Calculated properties

Compound; Space group; Case; Theory; Remark; Result
gas-phase IrH(CO)4 + NH2 → Ir(CO)4 + NH3 abstraction transition state; -; on the doublet potential energy surface; ωB97X-D3(BJ); -; "r(Ir–H) for the bond being broken 1.66 Å; Mayer bond order for the Ir-H bond being cleaved 0.60; distance between the N and H atoms of the bond being made 1.74 Å; N–H Mayer bond order (forming bond) 0.13"
In–O bond cleavage in In(OH)F(H2O)-OIn(OH)2(H2O) (a cluster model of In2O3) by HCl in aqueous solution; -; extra explicit H2O: 3, etchant: 1 mol/L, preassociated, pathway: metal binds incoming ligand first; ωB97M-V/C-PCM//B3LYP-D4; "this method missed its lab check; the change with temperature is unreliable; the metal has fewer neighbors than in many solids, so may react far more easily than its film; the metal may hold too few waters; ωB97M-V's barriers on metals are below measured ones; forms with a further bridge, which can be much lower, were left out"; log10 of the reaction rate per bond in 1/s from the Eyring equation at 80 °C with the preassociated etchant complex at 1 M 6.2
(0001) face of β-Si3N4 carrying 6.0 NH2 and 6.0 NH groups per nm², with 5.3 HCl per nm² added; -; one impact of a neutral 25 eV Ar atom, incident along the normal, on a line that passes 1.56 Å from Cl 2.5 Å above the top and 0.60 Å from H 0.7 Å above the top, slab at 0 K; r²SCAN molecular dynamics; one trajectory, not a mean; "largest depth attained by Ar along the inward normal from the uppermost host atom (negative above it) 0.56 Å; minimum projectile–Cl separation during the impact 2.00 Å; minimum projectile–H separation during the impact 1.82 Å; minimum projectile–N separation during the impact 2.12 Å; minimum projectile–Si separation during the impact 2.12 Å; highest single-atom silicon recoil energy in the target 1.29 eV"
clean (-111) face of HfO2 in the monoclinic phase; -; "surface Hf atom (bonded to 6 O, and to Cl of the adsorbate; 1.4 Å below the adsorbate-free surface's top heavy atom; Hf-O 2.10 to 2.19 Å, Hf-adsorbate Cl 2.67 Å) beside the adsorbed product of the step SiCl3* → SiCl2* + Cl* (earlier: Si2Cl6 dissociates at its bond to SiCl3; SiCl3 = trichlorosilyl), surface coverage 0.76 nm⁻²"; r²SCAN on r²SCAN+rVV10 geometries; the product may have lower forms; "Hf Bader charge (ground state) 2.63 e; Bader atomic charge q(Hf) in the core-hole final state, hole charge counted 2.74 e"
GaN(0001), with NH2 on three in four of the top Ga atoms and NH3 on the rest, after adsorbing 5.7 HCl per nm²; -; reaction HCl(g) → HCl(surface, split or whole), 1.05 nm² cell; HSE06//r²SCAN+rVV10; "not checked against measurements; a rebuilt layer, which a real surface needn't reach; the polar slab has an unscreened field"; "cumulative average reaction energy up to this coverage, starting from zero -1.43 eV; mean ΔE_rxn from 3.8 nm⁻² up to this coverage -1.61 eV"
bare cubic TaN(100), distorted; -; Al atom (bonded to 2 C and Cl, and to N of the surface) of intact adsorbed AlMe2Cl, coverage 0.65 per nm²; r²SCAN ΔSCF on r²SCAN+rVV10 geometries; "not checked against measurements; the thin slab distorts; the surface is metastable, as it has a lower form; the slab is probably too thin, so it may be 0.4 eV off"; "vacuum-referenced Al 2p3/2 BE shift (adsorbate-free substrate's work function added) from the vapor-phase Me2AlCl value for Al with bonds to 2 C and Cl -2.94 eV; initial-state part of the Al 2p3/2 shift (relative to Al bonded to 2 C and Cl in gaseous AlMe2Cl, after adding the adsorbate-free surface's work function) -0.59 eV; final-state (screening) part of the Al 2p3/2 shift (relative to Al bonded to 2 C and Cl in gaseous AlMe2Cl, after adding the adsorbate-free surface's work function) -2.35 eV"
TiAlN2; I41/amd; P trapped at a vacancy of Al, P next to 3 N, one Ti atom moved from its own site to a site of Al, including the vacancy's formation, P taken from P2 gas, removed Al referred to the pure element; RPBE on rescaled r²SCAN geometries; not checked against measurements; "heat of solution without zero-point correction 3.59 eV; heat of solution with the ZPE correction calculated in r2SCAN 3.64 eV"
one sulfur atom incorporated substitutionally on the silicon sublattice of TiSi2 (C54 phase) 0.5 Å below the Si/Ti-terminated (131) surface; -; axes chosen so that a < b < c; RPBE on rescaled rev-vdW-DF2 geometries; "the same calculation in rev-vdW-DF2 missed its lab check on pure metals; run without spin, though it may be magnetic"; "S-for-Si substitutional energy with μ(S) = E(H2S, gas) − E(H2, gas) and μ(Si) = E(solid Si) per atom -0.32 eV; segregation energy ΔE_seg referenced to a like site 4.6 Å beneath the surface (negative values favour this site) -0.62 eV"
the gas-phase protolysis W(CH3)5(OH) + H2O → W(CH3)4(OH)2 + CH4; -; -; ωB97X-D3(BJ); -; "reacting W-C bond length in reactant 1 2.18 Å; BO_Mayer(W–C) of the reacting bond in reactant 1 1.03; q(W) (Hirshfeld, reactant 1) 0.67 e; r(H-O) for the reacting bond of reactant 2 0.96 Å; Mayer bond order (MBO) of the reactive H–O bond in the second reactant 1.00"
monoclinic zirconium dioxide; -; N substitutional on O, 3-fold Zr-coordinated O site, mean distance 2.09 Å, total magnetic moment 1 μB for q = +2 and 0 μB for q = +1, metastable configuration for q = +2; HISS; "one charge is never the lowest (negative U); the host also self-traps holes; such values missed their lab check"; "vertical emission energy for radiative capture of a hole by the defect in charge state +1 0.80 eV; vertical optical transition energy for hole ionization at q = +2 3.69 eV"
loss of one H atom from adsorbed CCHCH2CHCCHCH2CO to the Pt(111) surface, leaving CCHCH2CHCCHCHCO* and H*; -; -; rev-vdW-DF2; -; "length of the breaking C-H bond in the transition state 1.51 Å; TS imaginary mode frequency with a frozen slab (absolute value) 788 cm-1; net adsorbate charge at the transition state from Bader analysis -0.20 e; change in forward activation energy on including zero-point energy -0.16 eV"
WSe2 (2H polytype, P63/mmc) containing 5.0×10²⁰ Re atoms per cm³ on 3.12% of its W lattice sites; -; bulk layered material, dopants in the neutral charge state, periodically repeated, pristine-host r2SCAN+rVV10 cell, C2v (mm2) point symmetry at the dopant site, without SOC; r²SCAN on r²SCAN+rVV10 geometries; "not checked against measurements; another form is close in energy, and other methods may prefer it"; "CB group velocity divided by that of the pristine host, corrected for supercell folding and taken at the level one electron per impurity atom would reach 0.92; unfolded CB spectral weight at E_F assuming 1 e⁻ per dopant 75 %; projection of the conduction band onto Re atoms at the Fermi energy for one electron per dopant atom 10 %; conduction-band character from the original atom on the dopant site before substitution, at the one-electron-per-dopant Fermi level 2.4 %"
transition state for aqueous cleavage of the Al-P bond in the AlCl2(H2O)-PH2 cluster model of AlP by OH⁻; -; "3 further explicit waters, etchant at 1 mol/L, hydrolysis; at this point: Al-P breaks and H transfer"; B3LYP-D4/C-PCM; -; "interatomic distance r(Al-P) for the bond to the departing group 3.099 Å; imaginary frequency (absolute value) 165 cm-1"
amorphous multicomponent oxide with In, Ga and Zn cations in a mole ratio of 4:1:1; -; O atom (neighbours Ga at 1.93 Å (which has 4 O), In at 2.11 Å (5 O), In at 2.13 Å (5 O), In at 2.24 Å (6 O)), no defects, quench #5; r²SCAN ΔSCF; "not checked against measurements; a learned potential made the glass"; O 1s binding energy relative to the average for oxygen in the defect-free film 0.92 eV
the reaction NiCp(NO)* → Ni(cyclo[CCHCHCHCH])(NO)* + H* on Al/Ni-terminated NiAl(110) precovered with 22.4 Ni per nm²; -; 0.94 nm² cell; rev-vdW-DF2; "this method missed its lab check on clean surfaces' barriers; the surface itself rearranges; the layer rearranges into a higher form than its reference, and a lower one may exist"; TS energy vs. gas-phase reactant -2.63 eV
Zr_Si near the o-Hf0.5Zr0.5O2(100)/a-SiO2 interface; -; 5.9 Å from interface 1 in a-SiO2, coordinated by 4 O; hybrid DFT (HSE06); "one site in one model; shallow levels aren't counted"; stable charge across the gap of orthorhombic Hf0.5Zr0.5O2 0.00 e
SiO2; P3121; (11-20) surface, α-quartz structure, 17.2 Å slab, relaxed in the 1×1 cell, a corrugated cut whose sides interlock by 1.41 Å, with O outermost on both sides, on one of the slab's two faces, for the O atom 1.34 Å below the outermost atom; DFT (r2SCAN); "may depend on the slab's thickness; the slab may have begun to change phase, so it may depend on the thickness; the clean faces are a reconstruction, which may need heat to form"; "z − z_bulk (z along the outward surface normal) -0.11 Å; lateral atomic relaxation from the bulk-truncated position 0.37 Å; partial charge from Bader analysis -1.62 e; minimum O-Si distance 1.632 Å"
homogeneous gas reaction Al(C2H5)3 + NH2 → Al(C2H4)(C2H5)2 + NH3 (abstraction route); -; -; transition-state theory with Eckart tunneling on ωB97M-V//ωB97X-D3(BJ); "in ωB97M-V at 300 °C it's limited by collisions, so only an upper bound; overstated, as the saddle lies below the reactants"; "log10 k_HPL at 100 °C (k in cm³/molecule/s) -9.2; log10 k_HPL at 200 °C (k in cm³/molecule/s) -9.2; log10 k_HPL at 300 °C (k in cm³/molecule/s) -9.1; log10 k_HPL at 400 °C (k in cm³/molecule/s) -9.1"
rock salt AlN with Be on 8.33% of the cation sites and Ge on 8.33% of the cation sites; -; stress-free, one quasi-random Al40Be4Ge4N48 cell; DFT (LDA); not checked against measurements; unit-cell edge length a 4.010 Å
SiGe (space group F-43m) doped with 7.3×10²⁰ cm⁻³ Mg occupying 3.12% of the Si sublattice; -; ordered alloy, periodically repeated neutral dopants, lattice constants fixed at the undoped r2SCAN values, no SOC; DFT (r2SCAN); not checked against measurements; "ΔE_VBM (doped − undoped, lowest sublevel, minority spin) -0.543 eV; minority-spin spectral weight of the lowest level of the split valence band edge 23 %; doping-induced energy shift of the second-lowest VBM sublevel, minority spin 0.281 eV; spectral weight of the second-lowest minority-spin level derived from the valence-band edge 75 %"
Sn_6 on clean ZrN(100); -; most stable configuration found, no reaction with the surface; DFT (PBEsol); "the same calculation in r2SCAN+rVV10 missed its lab check; the program warned about an electronic state; the flat form isn't level"; E_b = (E_slab + n E_atom − E_cluster/slab)/n 3.60 eV
hydrolytic cleavage of the germanium–oxygen bond of the GeO2 model compound Ge(OGeH3)2(OH)-OGeH3 by H2O in an aqueous medium; -; +3 explicit H2O, pure H2O, associative; r²SCAN-D4/SMD//B3LYP-D4; "this method missed its lab check; the change with temperature is unreliable"; "log10 of the per-bond transition state theory rate in s⁻¹ at 80 °C in pure H2O 4.0; log10 of the per-bond transition state theory rate in s⁻¹ at 160 °C in pure H2O 3.8"
rhombohedral BTO; R3m, #160; Bi substitutional on Ba, Δμ_i = 0 for all elements, relative to the elemental phases; hybrid DFT (HSE06); not checked against measurements; "ΔH_f (E_F = E_VBM + E_g/2) 4.28 eV; stable charge state q at midgap E_F 1 e; defect formation energy of the +1 charge state for E_F at the valence band edge 2.20 eV; defect formation energy of the 0 charge state for E_F at the valence band edge 5.57 eV"
hafnon (hafnium silicate); -; pair made of a Ti substitutional on Hf and a F substitutional on O, charge 0, spin 1/2, about Cs symmetry, nucleus: O with 1 Si at 1.63 Å, 1 Ti at 2.20 Å and 1 Hf at 2.21 Å, 2.2 Å from the atom with the most spin; PBEsol on HSE06 geometries; -; "¹⁷O isotropic hyperfine coupling constant 5.58 MHz; anisotropic part b of the ¹⁷O hyperfine interaction (A∥ = a_iso + 2b) -0.86 MHz; ¹⁷O nuclear quadrupole coupling e²Qq/h 2.97 MHz; local spin population from Voronoi analysis 0.012 electrons"